Computed values

We ran DFT (r2SCAN) on the Y-Zn compound YZn [#63] and found that its net magnetization is 0.091 T and its spin polarisation P(EF) is 30 %.
We ran r2SCAN+U on rubidium strontium vanadium fluoride (Rb₂SrV₃F₁₂) [#12] and found that its net magnetization is 0.28 T.
When Fe3Ni12Pd [P4/mmm] is calculated with DFT (r2SCAN), the net magnetization is 1.20 T and the spin polarisation P(EF) is -57 %.
When BaRh(PO₄)₂ [#12] is calculated with DFT (r2SCAN), the net magnetization is 0.072 T and the spin polarisation P(EF) is -99 %.
When thallium plutonium chloride (TlPu₂Cl₆) [#162] is calculated with r2SCAN+rVV10, the net magnetization is 0.43 T and the spin polarisation P(EF) is 100 %.
We ran r2SCAN+U on CsKUF6 [P312] and found that its net magnetization is 0.10 T.
When cerium iron fluoride (CeFeF₆) [#225] is calculated with r2SCAN+U, the net magnetization is 0.46 T.
When CuRu3O12 [R3c] is calculated with r2SCAN+U, the net magnetization is 0.039 T.